First-principles data

At the RPBE on r2SCAN geometries level, interstitial Mn in TiB2 in P6/mmm (remark: not checked against measurements; may not be converged with the cell's size) shows a solution energy of Mn relative to bulk Mn of 8.19 eV.
At the HISS level, a silicon dangling bond back-bonded to three N atoms with an S atom added, near the interface of Si3N4 on the polar faces of GaN (1.0 Å inside the a-Si3N4 layer, measured from interface 2 with the N-face (000-1) of GaN) (remark: one site in one model; the site was built around H, so may be tight; a lower structure may be missing; the passivant also bonds to other atoms; not checked against measurements) shows a binding energy of S relative to a free S atom (positive if bound), charge state -1 before and after binding of 4.80 eV and a S binding energy E_b (free-atom reference, positive if bound, E_F at the GaN CBM) of 4.80 eV.
According to r2SCAN, a single quintuple layer of GaInS3 in the α-In2Se3 type with S-Ga-S-In-S atomic sheets from the bottom (fixed-lattice uniform reversal, polar form with bottom tetrahedral metal) (remark: not checked against measurements) has a ΔE_sw from the polar form of 572.73 meV per 5-atom cell and a switching barrier, reversed → polar form of 6.68 meV per 5-atom cell.
According to r2SCAN+rVV10, SiMe3(NMe2) adsorbed on 4H-SiC(000-1), with one H on each top C atom (coverage 1.02 × 10¹⁴ cm⁻², molecular state) (remark: not checked against measurements) has an adsorbate binding energy E_b (more negative = stronger binding) of -0.50 eV.
At the HSE06 on r2SCAN geometries level, an In atom (bonded to 6 O; 3.72 Å from the defect) at an O vacancy (charge 0; the missing O was bonded to 2 In and 1 Zn; nearest metals Zn at 1.7 Å, In at 2.1 Å, In at 2.5 Å, Zn at 2.7 Å and In at 3.0 Å) in amorphous indium-zinc oxide (5:1 In:Zn) (remark: such values missed their lab check, which had only other elements; a learned potential made the glass; it may ionize in a larger cell) shows a ¹¹⁵In NQCC (C_Q) of 236 MHz.
At the rev-vdW-DF2 level, the band of the C-H stretch of CH3 bonded to Si (the lower in wavenumber of 2 such; one mode per cell) at the reacting site after the step SiMe3(NMe2) → SiMe3* + NMe2* on bare (0001) facet of β-phase Si3N4 (1.5 nm² supercell) (remark: not checked against measurements; the product may have lower forms) shows an I_IR per cell (E ⊥ surface) of 6.7 km/mol.
At the rev-vdW-DF2//r2SCAN+rVV10 level, the etch step *Ir + *OH + HBr(g) → *Ir-Br + H2O(g) (HBr turning OH into H2O; once the site has reacted with 1 HBr) on clean IrO2(110) (surface unit cell of 1.20 nm²) (remark: not checked against measurements; a better way to the gas may need less; no saddle was found) shows an overall barrier height with desorption, max(E_j − E_i) for state j after state i of 2.22 eV.
According to r2SCAN ΔSCF on r2SCAN+rVV10 geometries, an Al atom (bonded to 3 H and N, and to 3 Cu of the surface) of intact adsorbed AlH3(NMe3) on bare Cu(111) (coverage 1.14 per nm²) (remark: its lab check passed, but had no case like this; its calibration, in a metal, may not carry over; at best metastable, as a reacted form is lower) has a binding energy of the Al 2p3/2 photoemission line (zero at the Fermi level, calibrated using one measured line) of 73.31 eV.
According to LDA on PBEsol geometries, randomly placed Cu atoms on Co sites in cobalt disilicide (CoSi2) in #225 (c = 12.1/100 per lattice site, or 36% relative to Co sites only) has a DOS at E_F of 0.25 states/(eV atom).
At the ωB97M-V//ωB97X-D3(BJ) level, the gas-phase dissociative ionization e⁻ + Sc(NH2)(OEt)2 → Sc(OEt)2⁺ + NH2 + 2 e⁻ (remark: not checked against measurements) shows a minimum energy thermochemically required for the reaction at 0 K of 9.84 eV.
At the r2SCAN+rVV10 level, a SrTiO3-based perovskite alloy with 2 Ba on the Sr sublattice and 2 Hf on the Ti sublattice per 8 formula units (one SQS, stress-free, space group Cc) (remark: not checked against measurements) shows an O contribution to the valence band maximum of 0.98, a Ti contribution to the conduction band minimum of 0.88 and an O contribution to the conduction band minimum of 0.09.
At the harmonic transition-state theory on optB88-vdW//rev-vdW-DF2 level, the elementary step *NiCl → *Ni + *Cl on the Al-terminated (100) surface of NiAl (remark: the same calculation in rev-vdW-DF2 missed its lab check on barriers) shows a log10(k_1/s⁻¹), forward step, T = 200 °C of 9.3, a log10(k_1/s⁻¹), forward step, T = 300 °C of 9.9, a log10(k_1/s⁻¹), forward step, T = 400 °C of 10.3 and a 300 °C reverse rate constant per site at unit coverages, log10(k/s⁻¹) of 9.3.
According to HSE06, an O vacancy near the interface of orthorhombic Hf0.5Zr0.5O2(100) on amorphous Al2O3 (0.8 Å into the orthorhombic Hf0.5Zr0.5O2 from interface 1, total charge +1, reaction: H in the O vacancy → the vacancy + H on a nearby anion) (remark: one path at one site in one model; a higher saddle may be missing; the products have a lower arrangement; not checked against measurements) has an energy of the transition state relative to the final state of 0.56 eV.
At the r2SCAN level, an interstitial beryllium atom adjacent to an iron atom occupying a gallium lattice site in wurtzite gallium mononitride (charge +2, Cs symmetry, local vibrational mode: the highest of 5) shows a ν_harm of 845 cm⁻¹ and a harmonic LVM frequency for ¹⁵N instead of ¹⁴N at one nitrogen located 1.66 Å from the defect beryllium of 840 cm⁻¹.
According to optB88-vdW//rev-vdW-DF2, CH2OH adsorbed on Ir(211) precovered with 1.6 (MeCp) per nm² (1.82 nm² cell) (remark: the same calculation in rev-vdW-DF2 missed its lab check on clean surfaces; an adsorbed state may be short-lived; the clean surface's cell may differ in width) has an adsorption energy difference from the bare surface (positive if weaker) of 0.23 eV.
According to HSE06-D3(BJ)//r2SCAN+rVV10 with a ωB97M-V cluster correction, the etch step (*Si)2(*SiH)Si• + COF2(g) → (*Si)2(*SiH)SiF + COF(g) (the dangling bond taking F from COF2) on H-terminated Si(100)-(2×1) (one H per dimer atom) (1.18 nm² supercell) (remark: not checked against measurements) has an energy change on adsorption of the intact reactant (negative if bound) of -0.20 eV, an E(separated products) − E(separated reactants) of -0.53 eV, a relative energy of the adsorbed product state (separated reactants = 0) of -0.74 eV and a desorption energy E_des of the volatile product of 0.21 eV.